DD-PBE0 on HSE06 geometries gives the Si_Hf-Si_Hf complex in HfO4Zr [Pc, #7] (polar orthorhombic phase, Hf and Zr in alternate (001) planes, charge +1, spin 1/2, about C1 symmetry, nucleus: Zr with 7 O at 2.04 to 2.33 Å, 2.33 Å from the atom with the most spin) (remark: a lower, rearranged state exists; the isotropic part is numerically unsure by about 3 MHz; the isotropic part lacks core polarization) a ⁹¹Zr Fermi contact term A_iso of 6.62 MHz.

r2SCAN on HSE06 geometries predicts that the F_O-Mg_Zr complex in baddeleyite (O2Zr) (charge 0, spin 1/2, on the O site with 3 Zr at a mean 2.09 Å, about C1 symmetry, nucleus: Zr with 7 O at 2.05 to 2.25 Å, 2.25 Å from the atom with the most spin) (remark: this charge is never the stable one; the isotropic part is numerically unsure by about 3 MHz; the isotropic part lacks core polarization; in a test radical the isotropic part was over 25% off the all-electron value) has a ⁹¹Zr Fermi contact term A_iso of 9.63 MHz.

DD-PBE0 on HSE06 geometries gives the point defect N_O in zircon (O4SiZr) (charge +2, spin 1/2, about C1 symmetry, nucleus: Zr with 7 O at 2.02 to 2.45 Å and 1 N at 2.21 Å, 2.21 Å from the atom with the most spin) (remark: a lower, rearranged state exists; the isotropic part is numerically unsure by about 3 MHz; the isotropic part lacks core polarization) a ⁹¹Zr Fermi contact term A_iso of 6.48 MHz.